Simulation summary

Task: estimate the rev-vdW-DF2 result for the reaction Ir(Me-amd)(CO)2* → Ir(Me-amd)(CO)* + CO* on Ir(111) (Me-amd: N,N'-dimethylacetamidinate).
Answer: dTS(Ir-C), breaking bond 2.39 Å, ν‡ (magnitude of the imaginary frequency, fixed slab) 76 cm-1, total net Bader charge of the adsorbed species in the TS geometry -0.23 e and ZPE difference between transition state and initial state 0.02 eV